Computed values

Compound & Symmetry & Case & Theory & Remark & Substitution energy [eV] \\
\hline
Ir4MnY2Si3 & P-4m2 & La substitutional on Y, 1 out of 8 & PBEsol & not the ground state & 0.38 \\
braggite (Pt3PdS4) & - & I substitutional on S, 1 out of 16 & LDA & doubtful: it includes the strain energy of another functional's geometry & 2.09 \\
Hf4SnC2Se & P-6m2 & Cl substituting for Se, 1 in 4 & r2SCAN & doubtful & 0.66 \\
W5Mo7 & P2/m & V substituting for Mo (site 4 of 4), 1 in 14 & HSE06 & - & -0.58 \\
chalcopyrite SnZnAs2 & - & Co substitutional on Zn, 1 out of 10 & SevenNet-l3i5 (machine-learned potential) & - & 0.68 \\
ZnCuAgGeTe4 & I-4 & Pb substitutional on Ag, 1 out of 4 & r2SCAN+SOC & doubtful: it includes the strain energy of another functional's geometry & 0.95 \\
Pb3Zr5As & P6_3/mcm & Sb substitutional on As, 1 out of 4 & PBEsol & - & 1.43 \\
1T-HfTe2 & - & Fe substitutional on Hf, 1 out of 9 & PET-OMat-S (machine-learned potential) & doubtful: it includes the strain energy of another functional's geometry & 3.11 \\
TaPd & P4/nmm & Mn substituting for Ta, 1 in 16 & PBEsol & - & 0.96 \\
Au2Nb & P6/mmm & Li substitutional on Au, 1 out of 18 & HSE06 & - & -0.26 \\
IrCa3Ba & R-3m & Sr substitutional on Ba, 1 out of 7 & r2SCAN+SOC & doubtful: it includes the strain energy of another functional's geometry & 0.00 \\
Sn3O4 & P21/c & Ti substituting for Sn (6-fold site), 1 in 12 & rVV10 & - & -4.11 \\